Relaxed structures from a DFT study of Cu substituting for Co at the coincidence interface of B20 CoSi(001) with Ta-terminated WC-type TaN(0001)

They can include metastable forms and reference structures, such as a clean host or a free molecule. Learned potentials proposed many of the starting structures, and made any amorphous part.

A periodic cell (Co79CuN63Si80Ta84), relaxed in r2SCAN with the first 74 atoms held:
307
Lattice="8.7644 0 0 -4.3822 17.5288 0 -0.3116 -1.0505 22.454" pbc="T T T"
Co 3.882 3.992 0.503
Co -0.502 4.121 0.508
Co 3.947 8.681 0.545
Co -0.561 8.758 0.528
Si 7.466 1.862 0.631
Si 3.067 6.29 0.577
Si -1.336 6.476 0.585
Si 2.982 1.716 0.663
Si 3.086 10.933 0.671
Si -1.466 11.014 0.71
Co -0.606 13.179 0.732
Co -0.593 17.106 0.742
Co 4.016 17.264 0.721
Co 4.055 13.082 0.756
Si 3.081 15.164 0.82
Si 1.692 13.062 0.906
Si -1.637 15.138 0.925
Si 1.684 17.248 0.906
Si 1.688 8.6 0.998
Si 1.69 4.043 1.128
Si 6.053 4.155 1.085
Co 0.833 6.434 1.306
Co 5.19 6.435 1.349
Si 6.054 8.641 1.275
Co 0.816 10.894 1.315
Co 5.2 1.917 1.366
Co 0.803 1.946 1.489
Co 0.853 15.151 1.524
Si -2.711 17.23 1.525
Co 5.17 10.843 1.577
Si -2.705 12.961 1.594
Co -3.662 15.147 1.78
N -0.018 4.941 19.437
N -0.019 -0.039 19.543
N 2.909 -0.026 19.532
N 5.828 0.007 19.532
N 7.292 2.448 19.5
N 1.429 2.474 19.473
N 4.379 2.505 19.486
N 2.913 4.954 19.464
N 5.825 4.983 19.461
N -1.473 7.415 19.494
N 1.437 7.44 19.463
N 4.38 7.473 19.518
N 0.001 9.927 19.483
N 2.921 9.933 19.542
N -2.922 9.959 19.544
N -1.463 12.439 19.6
N 1.44 12.474 19.552
N 4.381 12.469 19.633
N -2.93 14.991 19.624
N 0.008 15.025 19.561
N 2.909 14.967 19.618
Ta -1.467 4.138 20.834
Ta 2.89 1.722 20.862
Ta 2.886 6.648 20.875
Ta -1.422 9.074 20.869
Ta 4.372 -0.806 21.004
Ta 7.263 -0.847 20.96
Ta 0.023 1.628 21.005
Ta 5.803 1.726 21.044
Ta 1.437 4.118 21.017
Ta 4.364 4.226 20.956
Ta 0.008 6.552 20.969
Ta 5.821 6.644 21.05
Ta 1.441 9.048 21.025
Ta 4.381 9.159 21.033
Ta 0.008 11.543 21.02
Ta 2.894 11.606 20.99
Ta -1.439 14.159 20.99
Ta 1.46 -0.855 21.132
Ta 1.414 14.095 21.057
Ta -2.907 11.592 21.153
Ta 4.412 14.145 21.185
Co -1.406 5.438 2.615
Co 2.987 5.398 2.646
Co 7.338 0.993 2.731
Si 3.882 3.237 2.725
Si -0.542 3.274 2.724
Si -0.498 7.733 2.707
Si 3.853 7.709 2.716
Co 2.944 9.844 2.705
Co -1.39 9.893 2.746
Co 3.018 1.009 2.822
Si -0.47 12.105 2.868
Si 3.822 12.082 2.913
Co 2.938 14.163 2.884
Si -0.487 16.39 2.944
Co -1.388 14.21 2.981
Si 3.795 16.437 2.967
Si 0.837 5.489 3.446
Si 5.231 5.482 3.47
Si 0.837 9.9 3.529
Si 5.24 1.049 3.575
Si 0.829 1.075 3.636
Co 1.732 3.211 3.584
Co 6.104 3.215 3.568
Co 1.72 7.652 3.574
Co 6.112 7.651 3.574
Si 5.224 9.882 3.626
Si 0.847 14.223 3.709
Co -2.655 12.01 3.786
Co 1.706 12.003 3.781
Si -3.558 14.234 3.823
Co 1.712 16.35 3.806
Co -2.658 16.369 3.827
Co -0.491 4.165 4.823
Co 3.921 4.158 4.832
Si -1.344 6.322 4.865
Si 3.034 6.315 4.862
Co 3.903 8.549 4.89
Co -0.482 8.565 4.88
Co 3.922 -0.223 5.04
Co 8.291 -0.216 5.043
Si 3.032 1.917 4.98
Si 7.409 1.909 4.953
Si -1.334 10.69 5.048
Si 3.026 10.676 5.038
Co -0.472 12.915 5.084
Co 3.893 12.905 5.082
Si 3.022 15.052 5.148
Si -1.345 15.064 5.16
Si 1.644 4.16 5.616
Si 6.055 4.116 5.681
Co 0.777 6.373 5.72
Co 5.173 6.372 5.733
Si 1.655 8.509 5.737
Co 5.212 1.945 5.808
Si 6.059 8.503 5.767
Si 1.648 -0.261 5.903
Co 0.776 2.005 5.861
Co 0.779 10.724 5.913
Co 5.165 10.732 5.92
Si 1.662 12.856 5.94
Si 1.668 17.237 5.9
Si -2.717 12.862 5.953
Co -3.606 15.119 6.022
Co 0.795 15.099 6
Si 3.935 3.291 7.033
Co -1.412 5.446 6.981
Co 2.936 5.402 6.976
Co 2.972 1.081 7.142
Co 7.371 1.059 7.129
Si -0.608 3.309 7.114
Si 3.866 7.67 7.106
Co 2.958 9.787 7.149
Si -0.546 7.665 7.163
Co -1.406 9.787 7.17
Si -0.529 12.025 7.331
Si 3.85 12.023 7.342
Co -1.421 14.188 7.294
Co 2.969 14.181 7.285
Si -0.522 16.438 7.285
Si 3.851 16.45 7.375
Si 5.265 5.513 7.835
Cu 1.685 3.286 7.874
Si 0.747 5.534 7.867
Co 1.679 7.609 7.938
Si 0.769 1.096 8.04
Si 5.259 1.134 7.992
Co 6.128 3.232 7.982
Co 6.124 7.584 8.028
Si 0.81 9.81 8.034
Si 5.245 9.84 8.028
Si 0.843 14.244 8.141
Co 1.704 11.945 8.161
Co -2.657 11.972 8.198
Si -3.57 14.26 8.155
Co -2.676 16.443 8.151
Co 1.749 16.401 8.187
Co 3.984 4.197 9.056
Si 3.024 6.286 9.208
Co 3.91 8.523 9.249
Co 3.916 -0.117 9.329
Si 3.055 2.014 9.311
Co -0.532 4.237 9.282
Co -0.501 8.491 9.418
Co 3.865 12.948 9.519
Co -0.494 12.958 9.489
Co 8.262 -0.085 9.602
Si 3.019 10.601 9.64
Si -1.361 15.18 9.612
Si -1.351 10.696 9.752
Si -1.369 6.324 9.89
Si 3.005 15.114 9.852
Si 7.409 2.14 9.956
Si 2.035 4.232 10.027
Si 6.009 4.28 10.024
Co 0.944 2.249 10.107
Co 5.07 2.162 10.126
Co 0.933 6.198 10.075
Co 5.025 6.344 10.073
Si 1.776 8.314 10.096
Si 1.769 0.048 10.173
Si 5.999 -0.047 10.21
Si 5.991 8.416 10.155
Co 0.836 10.51 10.295
Co 5.196 10.649 10.293
Si 1.632 12.798 10.251
Si -2.734 12.979 10.251
Co 0.752 15.2 10.312
Co -3.518 15.263 10.331
Ta 4.34 4.156 12.11
Ta 2.899 6.642 12.131
Ta 2.899 1.597 12.16
Ta 7.321 4.061 12.237
Ta 4.334 9.145 12.24
Ta -1.442 9.247 12.23
Ta -1.455 14.173 12.248
Ta -0.017 1.525 12.277
Ta 5.848 1.595 12.332
Ta 1.397 4.139 12.334
Ta -0.033 6.675 12.275
Ta 5.873 6.654 12.294
Ta 2.929 11.639 12.256
Ta 0.002 11.754 12.311
Ta 4.358 14.078 12.331
Ta 2.926 16.571 12.286
Ta -0.013 16.683 12.277
Ta 1.464 9.235 12.396
Ta -2.936 11.663 12.445
Ta 1.482 14.176 12.419
Ta -2.971 16.596 12.435
N 1.444 2.42 13.708
N 4.362 2.458 13.676
N -0.04 5.003 13.74
N 2.909 4.976 13.666
N 5.829 4.95 13.672
N -1.471 7.519 13.735
N 1.449 7.482 13.725
N 4.377 7.477 13.71
N -0.016 -0.088 13.823
N 2.905 -0.052 13.764
N 5.828 -0.08 13.771
N 7.306 2.448 13.752
N -0.02 10.024 13.776
N 2.932 9.989 13.782
N 5.831 9.967 13.768
N -1.464 12.507 13.817
N 1.452 12.473 13.811
N -2.931 14.935 13.81
N -0.014 14.994 13.783
N 2.932 14.958 13.84
N 4.384 12.463 13.851
Ta 2.909 1.624 15.146
Ta 1.445 4.129 15.149
Ta 4.367 4.129 15.108
Ta 7.287 4.128 15.146
Ta 2.912 6.638 15.125
Ta -0.013 1.617 15.187
Ta 5.828 1.619 15.18
Ta -0.014 6.648 15.16
Ta 5.83 6.637 15.153
Ta -1.47 9.148 15.182
Ta 1.453 9.144 15.206
Ta 4.376 9.138 15.188
Ta 2.916 11.645 15.231
Ta -0.008 11.654 15.23
Ta -1.466 14.148 15.235
Ta -2.93 16.638 15.248
Ta -0.012 16.649 15.207
Ta 2.91 16.641 15.226
Ta -2.926 11.645 15.263
Ta 1.453 14.144 15.258
Ta 4.377 14.137 15.266
N 1.448 2.46 16.606
N 4.368 2.466 16.595
N 7.289 2.453 16.614
N -0.011 4.962 16.592
N 2.91 4.963 16.576
N 5.823 4.965 16.583
N -1.476 7.465 16.61
N 1.453 7.465 16.606
N 4.372 7.467 16.607
N -0.007 9.973 16.646
N -0.012 -0.052 16.669
N 2.91 -0.044 16.651
N 5.83 -0.044 16.654
N 2.919 9.972 16.656
N 5.831 9.969 16.66
N -1.469 12.48 16.697
N 1.456 12.475 16.687
N 4.376 12.475 16.712
N -2.93 14.973 16.709
N -0.011 14.983 16.685
N 2.918 14.974 16.704
Ta 2.909 1.632 18.046
Ta -1.479 4.128 18.023
Ta 1.448 4.131 18.045
Ta 4.369 4.138 18.032
Ta -0.012 6.623 18.045
Ta 2.912 6.628 18.031
Ta -0.016 1.623 18.078
Ta 5.828 1.634 18.079
Ta 5.827 6.632 18.061
Ta -1.472 9.126 18.066
Ta 1.456 9.129 18.086
Ta 4.377 9.134 18.099
Ta -0.006 11.636 18.119
Ta 2.918 11.636 18.131
Ta -1.466 14.146 18.148
Ta 1.453 14.147 18.146
Ta -2.933 16.651 18.145
Ta -0.011 16.664 18.109
Ta 2.909 16.651 18.118
Ta -2.929 11.639 18.163
Ta 4.376 14.142 18.187

A slab (Co79CuN63Si80Ta84, net moment 2 μB), relaxed in r2SCAN with the first 74 atoms held:
307
Lattice="8.7644 0 0 -4.3822 17.5288 0 0 0 33.45" pbc="T T F"
N 7.292 2.448 13.733
N 1.429 2.474 13.706
N 4.379 2.505 13.719
N -0.018 4.941 13.67
N 2.913 4.954 13.697
N 5.825 4.983 13.695
N -1.473 7.415 13.727
N 1.437 7.44 13.696
N 0.001 9.927 13.716
N 5.828 0.007 13.765
N 4.38 7.473 13.751
N 2.921 9.933 13.775
N 5.842 9.959 13.778
N -1.463 12.439 13.833
N 1.44 12.474 13.785
N 0.008 15.025 13.794
N -1.473 17.503 13.765
N 4.363 17.49 13.776
N 4.381 12.469 13.867
N -2.93 14.991 13.857
N 2.909 14.967 13.851
Ta 2.89 1.722 15.095
Ta 7.297 4.138 15.067
Ta 2.886 6.648 15.109
Ta -1.422 9.074 15.103
Ta 0.023 1.628 15.238
Ta 1.437 4.118 15.25
Ta 4.364 4.226 15.189
Ta 0.008 6.552 15.202
Ta 2.894 11.606 15.223
Ta -1.439 14.159 15.224
Ta -0.01 16.723 15.237
Ta 2.881 16.682 15.194
Ta 5.803 1.726 15.277
Ta 5.821 6.644 15.283
Ta 1.441 9.048 15.258
Ta 4.381 9.159 15.267
Ta 0.008 11.543 15.253
Ta 1.414 14.095 15.29
Ta 5.857 11.592 15.386
Ta 4.412 14.145 15.418
Ta -2.922 16.674 15.365
Co 3.571 2.941 17.19
Co 7.95 3.071 17.195
Co 3.635 7.631 17.232
Co -0.873 7.708 17.216
Si 7.155 0.812 17.318
Si 2.756 5.24 17.264
Si 7.116 5.425 17.272
Si 2.671 0.666 17.35
Si 2.774 9.882 17.358
Si -1.777 9.964 17.398
Co 3.743 12.031 17.443
Co -0.918 12.128 17.419
Co -0.904 16.055 17.429
Co 3.705 16.214 17.409
Si 2.769 14.113 17.507
Si 1.381 12.011 17.594
Si -1.949 14.087 17.613
Si 1.373 16.198 17.593
Si 1.377 7.549 17.685
Si 1.378 2.992 17.815
Si 5.741 3.105 17.772
Co 0.522 5.383 17.993
Co 4.878 5.384 18.036
Si 5.742 7.591 17.963
Co 0.504 9.844 18.002
Co 4.888 0.867 18.053
Co 0.491 0.895 18.177
Co 0.541 14.1 18.211
Si -3.023 16.18 18.212
Co 4.858 9.792 18.264
Si 5.747 11.91 18.281
Co 4.791 14.097 18.467
Cu -1.474 7.486 4.559
Ta -0.014 1.605 6.522
Ta 2.911 1.603 6.518
Ta 5.836 1.606 6.521
Ta 1.451 4.115 6.503
Ta 4.371 4.115 6.504
Ta 7.293 4.12 6.494
Ta 0.014 6.621 6.497
Ta 2.912 6.634 6.509
Ta 5.808 6.621 6.5
Ta 4.373 9.15 6.521
Ta -1.471 9.179 6.521
Ta 1.452 9.15 6.517
Ta -0.011 16.635 6.55
Ta 2.913 11.648 6.555
Ta -0.009 11.656 6.555
Ta 5.833 11.656 6.561
Ta -1.471 14.146 6.568
Ta 1.452 14.145 6.563
Ta 4.373 14.144 6.569
Ta -2.931 16.634 6.553
Ta 2.912 16.633 6.553
N 1.449 2.445 7.984
N 4.371 2.445 7.984
N 7.293 2.449 7.98
N -0.007 4.952 7.97
N 2.911 4.958 7.973
N 5.829 4.953 7.972
N -1.471 7.474 7.966
N 1.458 7.474 7.981
N 4.366 7.475 7.984
N -0.004 9.987 8.007
N 2.914 9.978 8.004
N 5.828 9.989 8.013
N -1.471 12.481 8.039
N 1.455 12.479 8.034
N 4.372 12.48 8.041
N -2.933 14.972 8.042
N -0.01 14.972 8.037
N 2.914 14.972 8.04
N -1.472 17.469 8.014
N 1.452 17.47 8.014
N 4.372 17.469 8.016
Ta -0.011 1.617 9.411
Ta 2.91 1.617 9.407
Ta 5.832 1.618 9.41
Ta 1.45 4.125 9.389
Ta 4.371 4.126 9.389
Ta 7.293 4.125 9.384
Ta -0.012 6.635 9.386
Ta 2.912 6.636 9.394
Ta 5.833 6.637 9.391
Ta -1.47 9.141 9.411
Ta 1.453 9.142 9.414
Ta 4.373 9.143 9.421
Ta -0.008 11.645 9.448
Ta -2.933 16.642 9.45
Ta -0.01 16.644 9.441
Ta 2.912 16.642 9.446
Ta 2.914 11.645 9.452
Ta 5.833 11.646 9.459
Ta -1.471 14.144 9.465
Ta 1.453 14.144 9.46
Ta 4.373 14.143 9.473
N 7.291 2.449 10.849
N 1.445 2.457 10.849
N 4.374 2.458 10.849
N -0.008 4.96 10.83
N 2.909 4.96 10.835
N 5.83 4.967 10.833
N -1.473 7.462 10.843
N 1.448 7.469 10.844
N 4.376 7.471 10.853
N -0.005 9.97 10.873
N 2.915 9.971 10.883
N 5.831 9.977 10.887
N -1.473 12.475 10.919
N 1.454 12.477 10.909
N 4.377 12.478 10.93
N -2.934 14.976 10.931
N -0.009 14.978 10.914
N 2.916 14.972 10.923
N -1.475 17.475 10.886
N 1.45 17.483 10.886
N 4.374 17.475 10.893
Ta -0.015 1.62 12.31
Ta 2.909 1.627 12.287
Ta 5.83 1.63 12.315
Ta 1.447 4.129 12.284
Ta 4.371 4.137 12.279
Ta 7.288 4.126 12.259
Ta -0.012 6.624 12.278
Ta 2.912 6.63 12.274
Ta 5.829 6.634 12.299
Ta -1.472 9.127 12.295
Ta 1.455 9.131 12.314
Ta 4.377 9.137 12.332
Ta -0.007 11.636 12.345
Ta 2.91 16.648 12.346
Ta -0.01 16.66 12.341
Ta 2.917 11.637 12.356
Ta 5.835 11.64 12.387
Ta -1.467 14.144 12.376
Ta 1.453 14.145 12.37
Ta 4.375 14.142 12.411
Ta -2.934 16.648 12.371
Co 2.651 4.355 19.348
Co 7.027 4.384 19.323
Si 3.552 2.198 19.438
Si 7.912 2.229 19.434
Si 3.531 6.639 19.413
Si -0.827 6.657 19.4
Co -1.706 8.823 19.434
Co 2.61 8.778 19.387
Co 2.621 17.489 19.428
Si -0.802 11.047 19.539
Co -1.684 17.504 19.516
Si 3.517 11.027 19.58
Co 2.608 13.114 19.56
Si -0.812 15.351 19.623
Si 3.49 15.407 19.642
Co -1.705 13.163 19.661
Si 0.514 4.422 20.177
Si 4.902 4.426 20.192
Si 0.51 8.825 20.22
Si 0.512 0.044 20.335
Si 4.909 0.026 20.288
Co 1.407 2.177 20.33
Co 5.785 2.167 20.298
Co 1.402 6.553 20.297
Co 5.785 6.568 20.291
Si 4.91 8.815 20.309
Co 1.398 10.928 20.432
Si 0.521 13.179 20.377
Co 5.795 10.945 20.459
Si 4.9 13.183 20.493
Co -2.973 15.336 20.508
Co 1.392 15.304 20.479
Co 3.608 3.12 21.577
Co 7.966 3.127 21.569
Si 2.711 5.24 21.621
Si 7.1 5.261 21.623
Co -0.779 7.483 21.567
Co 3.602 7.48 21.593
Si 2.717 0.881 21.701
Si 7.082 0.882 21.689
Si -1.648 9.615 21.711
Si 2.706 9.601 21.71
Co -0.766 11.857 21.731
Co 3.562 11.851 21.725
Co -0.767 16.271 21.728
Co 3.572 16.283 21.718
Si -1.656 14.02 21.82
Si 2.706 14.008 21.8
Si 1.336 3.068 22.451
Si 5.73 3.067 22.456
Co 0.46 5.31 22.502
Co 4.859 5.3 22.5
Si 1.34 7.432 22.461
Si 5.749 7.42 22.489
Co 0.464 0.927 22.562
Co 4.859 0.928 22.564
Co 4.839 9.65 22.585
Co 0.471 9.658 22.582
Si 1.347 11.794 22.59
Si 5.732 11.8 22.587
Si -3.053 16.217 22.58
Si 1.343 16.216 22.576
Co 0.482 14.056 22.666
Co 4.844 14.052 22.661
Co 2.652 4.367 23.775
Co 7.043 4.382 23.785
Co -1.693 8.727 23.839
Co 2.646 8.718 23.827
Co 2.66 0 23.858
Co 7.04 0.005 23.869
Si 3.548 2.247 23.878
Si 7.929 2.25 23.881
Si 3.551 6.592 23.867
Co -1.723 13.125 23.917
Co 2.65 13.122 23.922
Si -0.802 6.638 23.967
Si -0.82 10.973 23.961
Si 3.545 10.958 23.972
Si -0.84 15.379 23.976
Si 3.546 15.384 23.976
Si 0.525 0.065 24.743
Si 4.911 0.07 24.742
Co 1.414 2.21 24.702
Co 5.801 2.215 24.705
Si 0.53 4.443 24.684
Si 4.916 4.436 24.681
Co 1.406 6.584 24.692
Co 5.811 6.56 24.735
Si 4.95 8.762 24.72
Si 0.456 8.723 24.785
Co 1.415 10.937 24.788
Co 5.792 10.943 24.761
Si 0.535 13.186 24.8
Si 4.912 13.18 24.79
Co 1.42 15.347 24.788
Co -2.972 15.357 24.789
Co 3.557 3.144 25.968
Co 7.933 3.139 25.98
Co 3.521 7.493 25.961
Co -0.827 16.302 26.049
Co -0.813 11.883 26.065
Co 3.566 11.866 26.075
Co 3.549 16.297 26.057
Si 2.659 5.272 26.235
Si -1.639 9.607 26.162
Si 2.68 0.926 26.276
Si 7.062 0.922 26.285
Si 7.058 5.292 26.299
Si 2.688 9.618 26.306
Si -1.688 14.049 26.323
Si 2.686 14.035 26.336
Co 0.477 5.3 26.811
Co 4.851 5.315 26.84
Si 1.217 7.492 26.842
Co 0.486 9.708 26.837
Co 0.494 0.974 26.854
Co 4.874 0.983 26.853
Si 1.318 3.13 26.859
Si 5.699 3.136 26.866
Si 5.548 7.445 26.924
Co 4.929 9.652 26.862
Si 1.333 11.892 26.943
Si 5.716 11.88 26.921
Co 0.499 14.115 26.908
Co 4.882 14.105 26.9
Si -3.067 16.297 26.927
Si 1.312 16.3 26.935

A slab (Co79CuN63Si80Ta84, net moment 1.1 μB), relaxed in r2SCAN with the first 74 atoms held:
307
Lattice="8.7644 0 0 -4.3822 17.5288 0 0 0 33.45" pbc="T T F"
N 7.292 2.448 13.733
N 1.429 2.474 13.706
N 4.379 2.505 13.719
N -0.018 4.941 13.67
N 2.913 4.954 13.697
N 5.825 4.983 13.695
N -1.473 7.415 13.727
N 1.437 7.44 13.696
N 0.001 9.927 13.716
N 5.828 0.007 13.765
N 4.38 7.473 13.751
N 2.921 9.933 13.775
N 5.842 9.959 13.778
N -1.463 12.439 13.833
N 1.44 12.474 13.785
N 0.008 15.025 13.794
N -1.473 17.503 13.765
N 4.363 17.49 13.776
N 4.381 12.469 13.867
N -2.93 14.991 13.857
N 2.909 14.967 13.851
Ta 2.89 1.722 15.095
Ta 7.297 4.138 15.067
Ta 2.886 6.648 15.109
Ta -1.422 9.074 15.103
Ta 0.023 1.628 15.238
Ta 1.437 4.118 15.25
Ta 4.364 4.226 15.189
Ta 0.008 6.552 15.202
Ta 2.894 11.606 15.223
Ta -1.439 14.159 15.224
Ta -0.01 16.723 15.237
Ta 2.881 16.682 15.194
Ta 5.803 1.726 15.277
Ta 5.821 6.644 15.283
Ta 1.441 9.048 15.258
Ta 4.381 9.159 15.267
Ta 0.008 11.543 15.253
Ta 1.414 14.095 15.29
Ta 5.857 11.592 15.386
Ta 4.412 14.145 15.418
Ta -2.922 16.674 15.365
Co 3.571 2.941 17.19
Co 7.95 3.071 17.195
Co 3.635 7.631 17.232
Co -0.873 7.708 17.216
Si 7.155 0.812 17.318
Si 2.756 5.24 17.264
Si 7.116 5.425 17.272
Si 2.671 0.666 17.35
Si 2.774 9.882 17.358
Si -1.777 9.964 17.398
Co 3.743 12.031 17.443
Co -0.918 12.128 17.419
Co -0.904 16.055 17.429
Co 3.705 16.214 17.409
Si 2.769 14.113 17.507
Si 1.381 12.011 17.594
Si -1.949 14.087 17.613
Si 1.373 16.198 17.593
Si 1.377 7.549 17.685
Si 1.378 2.992 17.815
Si 5.741 3.105 17.772
Co 0.522 5.383 17.993
Co 4.878 5.384 18.036
Si 5.742 7.591 17.963
Co 0.504 9.844 18.002
Co 4.888 0.867 18.053
Co 0.491 0.895 18.177
Co 0.541 14.1 18.211
Si -3.023 16.18 18.212
Co 4.858 9.792 18.264
Si 5.747 11.91 18.281
Co 4.791 14.097 18.467
Ta -0.01 1.605 6.521
Ta 2.911 1.606 6.519
Ta 5.832 1.606 6.52
Ta 1.45 4.12 6.5
Ta 4.372 4.12 6.501
Ta 7.293 4.12 6.5
Ta -0.01 6.638 6.503
Ta 2.912 6.638 6.504
Ta 5.832 6.638 6.505
Ta -1.471 9.15 6.527
Ta 1.452 9.15 6.526
Ta 4.373 9.15 6.531
Ta -0.01 16.633 6.549
Ta -0.009 11.65 6.553
Ta 2.914 11.65 6.557
Ta 5.833 11.65 6.559
Ta -1.471 14.141 6.567
Ta 1.452 14.141 6.565
Ta 4.373 14.141 6.571
Ta -2.932 16.632 6.553
Ta 2.912 16.632 6.551
N 1.449 2.449 7.983
N 4.372 2.449 7.983
N 7.293 2.448 7.983
N -0.011 4.961 7.968
N 2.911 4.962 7.969
N 5.832 4.962 7.97
N -1.471 7.473 7.981
N 1.451 7.473 7.98
N 4.373 7.474 7.984
N -0.009 9.979 8.008
N 2.914 9.98 8.012
N 5.833 9.98 8.014
N -1.471 12.477 8.038
N 1.453 12.477 8.035
N 4.374 12.478 8.042
N -2.932 14.971 8.042
N -0.01 14.971 8.037
N 2.914 14.971 8.04
N -1.472 17.47 8.013
N 1.451 17.47 8.013
N 4.372 17.469 8.015
Ta -0.011 1.618 9.41
Ta 2.91 1.619 9.406
Ta 5.832 1.619 9.409
Ta 1.45 4.126 9.386
Ta 4.371 4.127 9.386
Ta 7.293 4.126 9.384
Ta -0.01 6.635 9.389
Ta 2.912 6.636 9.391
Ta 5.832 6.636 9.394
Ta -1.47 9.142 9.415
Ta 1.452 9.142 9.415
Ta 4.373 9.143 9.423
Ta -0.009 11.644 9.446
Ta -2.932 16.642 9.449
Ta -0.01 16.644 9.44
Ta 2.912 16.643 9.445
Ta 2.914 11.645 9.453
Ta 5.834 11.645 9.458
Ta -1.471 14.144 9.464
Ta 1.452 14.144 9.46
Ta 4.374 14.143 9.473
N 7.291 2.449 10.849
N 1.445 2.458 10.848
N 4.374 2.459 10.848
N -0.008 4.959 10.83
N 2.909 4.96 10.833
N 5.829 4.967 10.833
N -1.474 7.462 10.847
N 1.449 7.468 10.844
N 4.375 7.471 10.854
N -0.005 9.97 10.874
N 2.915 9.971 10.885
N 5.831 9.977 10.888
N -1.473 12.474 10.918
N 1.454 12.477 10.909
N 4.378 12.478 10.93
N -2.933 14.976 10.931
N -0.009 14.978 10.913
N 2.916 14.972 10.923
N -1.475 17.475 10.885
N 1.45 17.483 10.885
N 4.374 17.475 10.892
Ta -0.015 1.62 12.31
Ta 2.909 1.627 12.287
Ta 5.83 1.63 12.315
Ta 1.448 4.129 12.283
Ta 4.371 4.137 12.278
Ta 7.288 4.126 12.26
Ta -0.012 6.624 12.279
Ta 2.912 6.63 12.274
Ta 5.829 6.634 12.3
Ta -1.472 9.128 12.297
Ta 1.456 9.131 12.315
Ta 4.377 9.137 12.333
Ta -0.007 11.636 12.345
Ta 2.91 16.648 12.345
Ta -0.01 16.66 12.341
Ta 2.917 11.637 12.357
Ta 5.835 11.64 12.387
Ta -1.467 14.144 12.375
Ta 1.453 14.145 12.37
Ta 4.375 14.142 12.411
Ta -2.934 16.648 12.371
Co 2.655 4.355 19.346
Co 7.028 4.38 19.32
Si 3.552 2.197 19.437
Si 7.912 2.226 19.432
Si 3.535 6.641 19.413
Si -0.825 6.658 19.399
Co -1.704 8.826 19.434
Co 2.613 8.78 19.384
Co 2.62 17.487 19.428
Si -0.8 11.05 19.541
Co -1.684 17.502 19.516
Si 3.518 11.03 19.58
Co 2.607 13.117 19.561
Si -0.814 15.35 19.624
Si 3.488 15.405 19.644
Co -1.706 13.164 19.662
Si 0.516 4.418 20.172
Si 4.902 4.428 20.192
Si 0.512 8.826 20.217
Si 0.512 0.043 20.336
Si 4.908 0.025 20.288
Co 1.41 2.176 20.323
Co 5.785 2.165 20.294
Co 1.4 6.555 20.287
Co 5.794 6.572 20.281
Si 4.908 8.814 20.309
Co 1.401 10.932 20.43
Si 0.519 13.177 20.38
Co 5.796 10.95 20.457
Si 4.9 13.184 20.496
Co -2.974 15.336 20.509
Co 1.39 15.303 20.483
Co 3.604 3.117 21.576
Co 7.962 3.121 21.561
Si 2.714 5.24 21.615
Si 7.094 5.249 21.61
Co -0.78 7.482 21.574
Co 3.586 7.476 21.586
Si 2.714 0.881 21.7
Si 7.08 0.881 21.688
Si -1.649 9.621 21.709
Si 2.714 9.601 21.703
Co -0.772 11.861 21.742
Co 3.559 11.856 21.728
Co -0.771 16.271 21.73
Co 3.569 16.282 21.72
Si -1.662 14.019 21.826
Si 2.704 14.01 21.806
Si 1.337 3.066 22.445
Si 5.726 3.066 22.449
Co 0.467 5.299 22.488
Co 4.854 5.298 22.499
Si 1.351 7.428 22.45
Si 5.734 7.427 22.462
Co 0.462 0.926 22.562
Co 4.854 0.928 22.564
Co 0.474 9.663 22.562
Co 4.848 9.66 22.579
Si 1.345 11.801 22.589
Si 5.732 11.803 22.594
Si -3.057 16.216 22.582
Si 1.339 16.219 22.577
Co 0.475 14.055 22.671
Co 4.843 14.052 22.667
Co 2.65 4.37 23.776
Co 7.037 4.376 23.778
Co -1.724 8.727 23.828
Co 2.662 8.729 23.836
Co 2.654 0.002 23.859
Co 7.036 0.009 23.87
Si 3.543 2.249 23.877
Si 7.922 2.249 23.877
Si -0.836 6.595 23.871
Si 3.55 6.597 23.868
Co -1.721 13.123 23.932
Co 2.639 13.129 23.931
Si -0.827 10.968 23.984
Si 3.547 10.974 23.965
Si -0.847 15.381 23.98
Si 3.539 15.385 23.977
Si 0.52 0.069 24.742
Si 4.904 0.075 24.742
Co 1.409 2.215 24.703
Co 5.793 2.219 24.707
Si 0.526 4.431 24.669
Si 4.915 4.436 24.675
Co 1.411 6.569 24.691
Co 5.795 6.58 24.706
Si 0.534 8.767 24.662
Si 4.921 8.797 24.726
Co 1.41 10.923 24.791
Co 5.786 10.95 24.785
Si 0.518 13.181 24.803
Si 4.906 13.181 24.8
Co -2.977 15.356 24.796
Co 1.41 15.357 24.785
Co 3.551 3.15 25.973
Co 7.931 3.154 25.975
Co -0.797 7.527 25.992
Co 3.556 7.491 25.988
Co -0.815 11.858 26.114
Co 3.541 11.875 26.087
Co -0.835 16.309 26.051
Co 3.545 16.307 26.058
Si 2.674 0.932 26.282
Si 7.056 0.933 26.28
Si 2.672 5.268 26.252
Si 7.054 5.288 26.254
Si -1.751 9.622 26.287
Si 2.701 9.617 26.251
Si -1.7 14.046 26.337
Si 2.685 14.071 26.329
Co 0.479 5.322 26.815
Co 4.869 5.333 26.815
Co 0.486 0.985 26.855
Co 4.869 0.991 26.854
Si 1.311 3.141 26.863
Si 5.693 3.15 26.867
Si 1.345 7.439 26.883
Si 5.7 7.482 26.901
Cu 0.45 9.729 26.93
Co 4.861 9.684 26.894
Si 1.354 11.973 26.933
Co 0.486 14.131 26.894
Co 4.875 14.111 26.912
Si -3.071 16.306 26.93
Si 1.307 16.313 26.931
Si 5.69 11.873 26.958
